Formula & Symmetry & System & Functional & Remark & Result & expt. \\
\hline
2H-Si₀.₅Ge₀.₅ & - & +3.6% isotropic strain within the (0001) plane & PBEsol & - & computed VBM–CBM gap 0.00 eV & Si0.5Ge0.5 (alloy, amorphous): optical gap = 1.45 eV (film, hydrogenated a-Si,Ge:H, about 50 at.% Ge, glow discharge, Tauc plot) \\
FeGeO₃ & C2/c & - & HSE03 & - & largest local magnetic moment (spin contribution) 3.462 μB & - \\
ordered Ba₀.₅Ca₀.₅HfO₃ & P4/mmm & - & r²SCAN & - & me* 0.48 m₀ & - \\
CuBiOTe & P4/nmm & +0.5% biaxial strain in the (001) plane & PBE & doubtful & DOS within ~0.2 eV of EF 0.092 states/eV per atom & - \\
CoAg₂Al₂ & R3̄m & AFM stacking of FM (0001) layers & WC & doubtful: it includes the strain energy of another functional's geometry & energy difference ΔE relative to the calculation started from ferromagnetic (FM) order 5.27 meV per Co atom & - \\
PdTe₂ & P3̄m1 & under biaxial strain of -3% in the (0001) plane, other dimensions fixed & PBEsol & - & ⟨dNN⟩ 2.663 Å; minimum distance from Pd to its nearest neighbors 2.663 Å; maximum distance from Pd to its first-shell neighbors 2.663 Å & - \\
GeSi₂N₄ & Pm & -2% isotropic strain within the (100) plane & PBE+D3 & - & orientationally averaged effective hole mass (harmonic average) 1.163 m₀ & - \\
Mg₄Ta₂Se₉ & P3̄c1 & - & SevenNet-0 (machine-learned potential) & - & bulk modulus B 51 GPa & - \\
ScSbSe₂Te & P2/m & - & PBE+D3(BJ) & - & heat of formation -0.84 eV atom⁻¹ & - \\
24R-SiC & - & - & r²SCAN & - & orientationally averaged effective hole mass (harmonic average) 0.588 m₀ & SiC (α, hexagonal, P63mc): hole mass = 1 m_e \\
ordered Sn₀.₂₅Ge₀.₅Si₀.₂₅O₂ & P3 & - & PBEsol & - & me* 0.71 m₀ & - \\
BaSbCl & Cc & +1.5% uniaxial strain along [010] & PBEsol & - & energy difference ΔE with respect to the unstrained lattice 0.140 meV per atom; longitudinal stress in uniaxial tension (+) or compression (−) 0.127 GPa & - \\
stannite Cu₂ZnGeS₄ & I4̄2m & - & PBEsol & - & orientationally averaged effective hole mass (harmonic average) 0.249 m₀; G_VRH 36.10 GPa; modulus of elasticity (Hill average) 95.01 GPa; c11 115.3 GPa; c12 71.39 GPa & - \\
ordered KTa₀.₅Nb₀.₅O₃ & P4mm & - & PET-MAD-S 1.6+D3(BJ) (machine-learned potential) & - & average volume per atom 12.8 Å^3/atom & - \\
layered hexagonal AlN & P6₃/mmc & +1.5% isotropic strain within the (101̄0) plane & PBE & - & energy difference ΔE with respect to the unstrained lattice 4.153 meV per atom; avg. in-plane stress (+ = tension) 4.398 GPa & - \\
BiSbTe₃ & - & two-dimensional crystal & PBE & - & lowest zone-center optical phonon frequency (negative if imaginary) 37.78 cm-1 & - \\